First-principles data

With r2SCAN+rVV10, we obtain for CuMg₂InSe₄ (space group I-42m, #121) a mode-averaged longitudinal polar-optical phonon energy of 32 meV.

With r²SCAN, we obtain for Y₄Ir₇Ga₆ (space group Im-3m, #229) a formation energy per atom of -0.84 eV per atom.